{"compound": "Nb9Ge2Sb", "space_group": "P-3c1", "system": "(10-14) surface", "method": "DFT-r2SCAN", "surface energy [J/m²]": 2.01}
{"compound": "Y2Au6Cd", "space_group": "I4/mmm", "system": "(114) surface plane", "method": "DFT-PBEsol", "surface energy [J/m²]": 1.07}
{"compound": "Ni3GeO8", "space_group": "R-3m", "system": "(0001) surface, no spin", "method": "DFT-r2SCAN", "surface energy [J/m²]": 2.28}
{"compound": "Ag3Au2", "space_group": "I4/mmm", "system": "(001) surface", "method": "r2SCAN+rVV10", "surface energy [J/m²]": 1.34}